DFT results

[DFT-r2SCAN] Fe2Co2Ge (R-3m, No. 166): shear elastic modulus = 89 GPa, Young modulus = 230 GPa
[r2SCAN+rVV10] InSn2Sb (I-42d, No. 122): shear elastic modulus = 21 GPa, Young modulus = 54 GPa
[r2SCAN+U] Sr2VO(PO4)2 (Cc, No. 9): shear elastic modulus = 57 GPa, Young modulus = 144 GPa
[DFT-r2SCAN] Lu3Fe7Co2 (R-3m, No. 166): shear elastic modulus = 69 GPa, Young modulus = 174 GPa
[r2SCAN+rVV10] KPb4S5 (C2/m, No. 12): shear elastic modulus = 21 GPa, Young modulus = 55 GPa
[DFT-r2SCAN] CaTi2O4 (Cmcm, No. 63): shear elastic modulus = 98 GPa, Young modulus = 252 GPa
[DFT-r2SCAN] Ba3TaNb4O15 (P4/mbm, No. 127): shear elastic modulus = 100 GPa, Young modulus = 251 GPa
[DFT-r2SCAN] Cd3BeSe4 (P-43m): shear elastic modulus = 21 GPa, Young modulus = 56 GPa
[DFT-r2SCAN] Zr3In2Al (P4/mmm, No. 123): shear elastic modulus = 58 GPa, Young modulus = 146 GPa
[r2SCAN+rVV10] As4Te3S3 (P21/m, No. 11): shear elastic modulus = 9 GPa, Young modulus = 25 GPa
[r2SCAN+rVV10] Ga4Te3 (Pnnm, No. 58): shear elastic modulus = 26 GPa, Young modulus = 62 GPa
[r2SCAN+rVV10] NbNi8 (I4/mmm, No. 139): shear elastic modulus = 95 GPa, Young modulus = 251 GPa
[DFT-r2SCAN] Gd2ICl5 (Amm2): shear elastic modulus = 9 GPa, Young modulus = 24 GPa
[DFT-r2SCAN] V3Zn2 (I4/mmm, No. 139): shear elastic modulus = 67 GPa, Young modulus = 169 GPa
[r2SCAN+rVV10] AuIn3O6 (C2/m, No. 12): shear elastic modulus = 40 GPa, Young modulus = 106 GPa
[DFT-r2SCAN] ThRu2Al10 (Cmcm, No. 63): shear elastic modulus = 88 GPa, Young modulus = 214 GPa
[DFT-r2SCAN] Ca2LaGeN (P4/mmm): shear elastic modulus = 55 GPa, Young modulus = 131 GPa
[DFT-r2SCAN] Tm3Pt (Pnma, No. 62): shear elastic modulus = 12 GPa, Young modulus = 34 GPa
[r2SCAN+U] Ba2CoGe2O7 (P-421m, No. 113): shear elastic modulus = 34 GPa, Young modulus = 89 GPa
[DFT-r2SCAN] MnFe5Ge3 (P-31m, No. 162): shear elastic modulus = 32 GPa, Young modulus = 88 GPa
[DFT-PBEsol] AuPb3 (I-42m, No. 121): shear elastic modulus = 13 GPa, Young modulus = 37 GPa
[DFT-r2SCAN] Sc6Sb5S (C2/m, No. 12): shear elastic modulus = 45 GPa, Young modulus = 112 GPa
[r2SCAN+rVV10] CuSbS (Pnma): shear elastic modulus = 27 GPa, Young modulus = 71 GPa
[DFT-r2SCAN] Mg3Nb2O8 (C2/m, No. 12): shear elastic modulus = 57 GPa, Young modulus = 147 GPa